Simulation summary

Q: What does LAK on r²SCAN geometries give for a Zn atom (bonded to 4 O; 3.91 Å from the defect) at an O vacancy holding two H (charge 0; as two H on metals; the missing O was bonded to 2 In and 2 Zn; nearest metals Zn at 2.1 Å, Zn at 2.2 Å, In at 2.2 Å, In at 2.5 Å and Zn at 3.5 Å) in a-In–Ga–Zn–O with cation ratio In:Ga:Zn = 1:1:2 (remark: such values missed their lab check; a learned potential made the glass)?
A: The C_Q (e²qQ/h) of ⁶⁷Zn is -11.7 MHz.

Q: What does BEEF-vdW on rescaled rev-vdW-DF2 geometries give for a single bromine atom substituted into the palladium lattice 3.9 Å beneath the (100) face (remark: the same calculation in rev-vdW-DF2 missed its lab check on pure metals)?
A: The formation energy of substitutional Br on the Pd site relative to HBr(g) − 1/2 H$_{2}$(g) and Pd(s) is 1.39 eV.

Q: What does rev-vdW-DF2 give for the reaction SiFN(CH3)2* → N(CH3)2* + SiF* on Si-terminated MnP-type RhSi(011) (axes b < a < c) (remark: this method missed its lab check; the top lies below the separated reactants or products)?
A: The forward activation barrier from the adsorbed reactant is 0.64 eV.

Q: What does CCSD(T)//ωB97X-D3(BJ) give for the gas-phase DEA reaction SiOFBr + e⁻ → SiFBr + O⁻ (remark: not checked against measurements)?
A: The reaction threshold energy from thermochemistry at 0 K is 4.01 eV.

Task: estimate the PBEsol + defect scattering theory result for orthorhombic Al$_{6}$Re (Cmcm) (remark: not checked against measurements; this defect holds the excess only below a site fraction of about 6e-08 at 400 °C; only the initial slope, as a whole at.% may add far less).
Answer: dilute-limit residual resistivity increase per at.% of excess Al, off-stoichiometry accommodated by vacancies on the Re sublattice 104 μΩ·cm

Task: estimate the LAK on r²SCAN geometries result for an O atom (bonded to 3 In and 1 Zn; 3.16 Å from the defect) at an O vacancy holding two H (charge 0; as two H on metals; the missing O was bonded to 1 In, 1 Ga and 1 Zn; nearest metals Ga at 1.7 Å, Zn at 1.8 Å, In at 2.7 Å, Zn at 2.8 Å and In at 3.5 Å) in low-density non-crystalline InGaZnO$_{4}$ (mass density 5.24 g/cm³) (remark: such values missed their lab check; a learned potential made the glass).
Answer: ¹⁷O quadrupolar coupling constant C_Q 3.05 MHz

Q: What does r²SCAN-D4/SMD//B3LYP-D4 give for the aqueous cleavage of the Si-H bond of SiH-H on an edge of a ten-atom cage cut from silicon and capped with H, as on a (100) face (a cluster model of silicon) by HF (3 additional explicit H₂O, etchant at 1 mol L⁻¹, associative reaction path) (remark: this method missed its lab check)?
A: The reactant-complex free energy at 25 °C, referenced to the free reactants is 28.3 kJ mol⁻¹, the Gibbs free energy change for forming the intermediate adduct from the separated reactants at 25 °C is 75.2 kJ mol⁻¹, the free energy of the Si–H cleavage/H-transfer transition state TS2 at 25 °C relative to the reactants at infinite separation is 69.4 kJ mol⁻¹ and the G(product complex) − G(separated reactants) at 25 °C is -21.7 kJ mol⁻¹.

Task: estimate the DLPNO-CCSD(T)/CBS//B3LYP-D4 plus ωB97M-V/SMD solvation result for the aqueous cleavage of the Si-C bond of Si(CH3)3-CH3 (a cluster model of a low-k organosilicate) by F⁻ (3 further explicit waters, etchant at 1 mol/L, direct path with no adduct) (remark: this method missed its lab check).
Answer: reactant-complex free energy at 25 °C, referenced to the free reactants 30.9 kJ mol⁻¹, Gibbs energy of the transition state relative to the separated reactants (Si-F forms, Si-C breaks and 2 H transfers, 25 °C) 201.9 kJ/mol and G(product complex) − G(separated reactants) at 25 °C -3.0 kJ mol⁻¹

Task: estimate the r²SCAN on PBEsol geometries result for Ir on Ru's site at the prismatic ⟨a⟩ edge dislocation in Ru (P63/mmc) (Burgers vector 1/3⟨11-20⟩, line along [0001], glide plane (1-100), one defect per 8.5 Å of line) (remark: this method missed its lab check in other metals).
Answer: E$_{b}$ to the dislocation, positive if attractive 0.06 eV

Q: What does transition-state theory on RPBE//r²SCAN+rVV10 give for the reaction CH3* + H* → CH4(g) (recombinative desorption) at two neighbouring top atoms (Ge-CH3 and Ge-H) on Ge(111) with H termination away from the reaction site (lateral cell area of 1.25 nm²) (remark: r2SCAN+rVV10 missed its lab check on barriers)?
A: The decadic logarithm of the kinetic constant for passing over the barrier, k in s⁻¹, at 300 °C is -6.9, the decadic logarithm of the kinetic constant for passing over the barrier, k in s⁻¹, at 400 °C is -3.9 and the decadic logarithm of the kinetic constant for passing over the barrier, k in s⁻¹, at 500 °C is -1.7.

Task: estimate the HSE06 ΔSCF on r²SCAN+rVV10 geometries result for a surface Hf atom (bonded to 6 O, and to Cl of the adsorbate; 1.6 Å below the adsorbate-free surface's top heavy atom; one of 2 alike) beside the adsorbed product of the step O-H* + TiCl4 → O-TiCl3* + HCl on ($\bar{1}$11)-oriented monoclinic HfO$_{2}$ after surface hydroxylation (2.3 × 10¹⁴ terminal and 2.3 × 10¹⁴ bridging OH groups/cm²) (adsorbed at an areal density of 0.76/nm²) (remark: its lab check passed, but had no case like this; its calibration, in a metal, may not carry over; the product may have lower forms; less sure for a transition metal in a compound).
Answer: Hf 4f7/2 XPS binding energy referred to the vacuum level of the surface before adsorption and calibrated to a single measured peak 21.56 eV

Q: What does r²SCAN-D4//ωB97X-D3(BJ) give for gaseous BCl3(NH3) (name: amminetrichloroboron) (remark: not checked against measurements; the ion is at best metastable; a dipole-bound anion wouldn't show in this basis)?
A: The adiabatic electron affinity (anion is a weakly bound complex of fragments) is -0.03 eV.

Q: What does ωB97M-V/SMD//B3LYP-D4 give for the first transition state in the aqueous oxidation of the Si-C bond of Si(OH)3-CH3 (a cluster model of a low-k organosilicate) by H2SO5 (3 further explicit waters, etchant at 1 mol/L, its parts already together, multistep oxidation; at this point: Si-O forms and 2 H transfers)?
A: The Si–C(leaving group) Wiberg bond index is 0.81, the IAO net charge q(Si) of the central atom is 1.78 e, the IAO charge q(C) of the leaving atom is -0.92 e and the bond order (Wiberg) of the nascent Si–O bond is 0.32.

Q: What does LAK on r²SCAN geometries give for bulk InP (F-43m) in which 1.56% of the phosphorus sites are occupied by silicon (impurity density 3.1×10²⁰ cm⁻³) (periodic doping, neutral charge state, lattice vectors held at pristine r2SCAN+rVV10 values, SOC off) (remark: not checked against measurements)?
A: The E$_{V}$ − E$_{F}$ is 0.093 eV and the conduction band edge energy measured from the Fermi level is 1.616 eV.

Q: What does PBEsol + Boltzmann transport with a constant relaxation time give for CaCu4In (F-43m) (r2SCAN structure) (remark: the same calculation in r2SCAN missed its lab check on Hall coefficients for a constant mean free path; the mean Hall coefficient's sign depends on the scattering that is assumed)?
A: The normal Hall coefficient at 295 K (low field, negative for n-type conduction) is -0.199 ×10⁻¹⁰ m³/C.

Task: estimate the HSE06 (relaxed in HSE06) result for fluorine interstitial (F_i) in a-In-Ga-Zn-O with In:Ga:Zn = 2:3:1 (site occupied as fluoride at defect charge -1, F shared by two In cations 2.22 and 2.29 Å away, electron chemical potential at the CBM, ½F$_{2}$ reference state) (remark: a learned potential made the glass; not checked against measurements; one site in one model).
Answer: formation energy in charge state -1 -3.60 eV

Q: What does ωB97M-V//ωB97X-D3(BJ) give for the gas-phase dissociative electron attachment e⁻ + PH2(iPr) → PH2⁻ + iPr (remark: not checked against measurements)?
A: The reaction threshold energy from thermochemistry at 0 K is 1.61 eV.

Task: estimate the RPBE result for a substitutional ruthenium atom in fcc Pt (remark: the same calculation in PBEsol missed its lab check).
Answer: relaxation volume -2.0 Å³, rate of change of formation energy with (111) in-plane biaxial tensile strain 22 meV/% and ∂E$_{form}$/∂ε for [100] uniaxial loading with free lateral relaxation, tensile strain positive 5 meV/%

Q: What does r²SCAN with semicore states give for an O atom (bonded to 2 In, 1 Ga and 1 Zn at 1.88 to 2.33 Å) in a-In–Ga–Zn–O with cation ratio In:Ga:Zn = 2:2:1 (pristine structure from quench run 3) (remark: such values missed their lab check; a learned potential made the glass; the sign means little, as η is near 1)?
A: The ¹⁷O quadrupolar coupling constant C_Q is 1.93 MHz.

Task: estimate the r²SCAN+rVV10 result for Ir(111) under a methylated silica monolayer that faces it with 4 metal-bound oxygens per Si8O12 cell (low-k model surface) (remark: not checked against measurements; an idealized interface).
Answer: energy gained as the hydroxylated monolayer bonds to the metal and releases H2 (positive if favorable) -0.116 J/m²

Q: What does ωB97X-D3(BJ) give for the insertion TaF$_{5}$(g) + SiCl$_{2}$(g) → Ta(SiCl$_{2}$F)F$_{4}$(g)?
A: The bond length r(Ta–F) (reactant 1, reacting bond) is 1.85 Å, the Mayer bond order (MBO) of the reactive Ta–F bond in the first reactant is 1.07 and the Hirshfeld charge q_Ta in reactant 1 is 1.04 e.

Q: What does transition-state theory on optB88-vdW//r²SCAN+rVV10 give for the reaction [C4H9S]* + Mo(NtBu)2(NMe2)2 → NMe2* + [C4H9S]Mo(NtBu)2(NMe2) (Mo(NtBu)2(NMe2)2 = bis(tert-butylimido)bis(dimethylamido)molybdenum) at a full inhibitor layer of butanethiol (bound by BuSH → C4H9S* + ½ H2; 5.9 per nm²) on bare Mo(110) surface (surface cell area 1.54 nm², p = 10 Pa) (remark: not checked against measurements; a surface atom is drawn up, over an unknown barrier; an inhibitor lifts off the surface, over an unknown barrier; from a constrained structure, not a true saddle; the final products' energy is unknown; with estimated vibrations)?
A: The log10 of net reaction events per site per second at 150 °C, disregarding competing reactions is -93.6, the log10 of net reaction events per site per second at 250 °C, disregarding competing reactions is -76.9 and the log10 of net reaction events per site per second at 350 °C, disregarding competing reactions is -65.6.

Task: estimate the LAK result for D019 Mg$_{0.25}$Cd$_{0.75}$ (after r2SCAN structural relaxation).
Answer: resistivity–mean free path product for transport along a, constant-λ approximation 14.3 ×10⁻¹⁶ Ω m², c-axis ρ₀λ figure of merit in the constant-mean-free-path approximation 13.5 ×10⁻¹⁶ Ω m² and ρ·λ (constant-MFP model, with ρ taken as 3/Tr σ) 14.0 ×10⁻¹⁶ Ω m²

Task: estimate the RPBE//rev-vdW-DF2 result for Al(C$_{2}$H$_{5}$)$_{3}$* → Al(C$_{2}$H$_{5}$)$_{2}$* + C$_{2}$H$_{5}$* on Al/Sc-terminated Al$_{3}$Sc(111) with 10.3 Sc/nm² preadsorbed (lateral cell area: 1.16 nm²) (remark: the surface itself rearranges; the saddle has no imaginary mode on a rigid slab; the program warned about an electronic state).
Answer: forward activation barrier from the adsorbed reactant 0.41 eV